## reaction Ru(Cp)* + O* → Ru(cyclo[CCHCHCHCH])* + OH* on Ru(10-11)
harmonic transition-state theory on rev-vdW-DF2 results
remark: this method missed its lab check on barriers
log10 of the forward rate constant in s⁻¹ (200 °C, per site at unit coverages): -3.1
log10 of the forward rate constant in s⁻¹ (300 °C, per site at unit coverages): -0.4
log10 of the forward rate constant in s⁻¹ (400 °C, per site at unit coverages): 1.4
log10 of the backward rate constant in s⁻¹ (300 °C, per site at unit coverages): 3.5

## MoO2Cl2* + Al* -> MoO2Cl* + AlCl* on Mo (321)
harmonic transition-state theory on r²SCAN+rVV10//rev-vdW-DF2 results
remark: the same calculation in rev-vdW-DF2 missed its lab check on barriers; the barrier may be too low, as DFT didn't follow the whole path
log10 of the forward rate constant in s⁻¹ (200 °C, per site at unit coverages): 6.8
log10 of the forward rate constant in s⁻¹ (300 °C, per site at unit coverages): 7.9
log10 of the forward rate constant in s⁻¹ (400 °C, per site at unit coverages): 8.8
log10 of the backward rate constant in s⁻¹ (300 °C, per site at unit coverages): 6.1

## the reaction N2H4* → NH2NH* + H* on Ir(211)
harmonic transition-state theory on optB88-vdW//rev-vdW-DF2 results
remark: the same calculation in rev-vdW-DF2 missed its lab check on barriers
log10 of the forward rate constant in s⁻¹ (200 °C): 7.3
log10 of the forward rate constant in s⁻¹ (300 °C): 8.3
log10 of the forward rate constant in s⁻¹ (400 °C): 9.0
log10 of the backward rate constant in s⁻¹ (300 °C, per site at unit coverages): 3.6
log10 of the reaction probability per collision from the gas (300 °C): 0.0

## H loss from cyclo[C(CH2CH3)CH2CH2CH2CH]* to the surface, giving cyclo[C(CH2CH3)CH2CH2CHCH]* + H*, on Rh(111)
harmonic transition-state theory on optB88-vdW//rev-vdW-DF2 results
remark: the same calculation in rev-vdW-DF2 missed its lab check on barriers
log10 of the forward rate constant in s⁻¹ (200 °C): 9.6
log10 of the forward rate constant in s⁻¹ (300 °C): 10.2
log10 of the forward rate constant in s⁻¹ (400 °C): 10.6
log10 of the backward rate constant in s⁻¹ (300 °C, per site at unit coverages): 6.5
log10 of the reaction probability per collision from the gas (300 °C): 0.0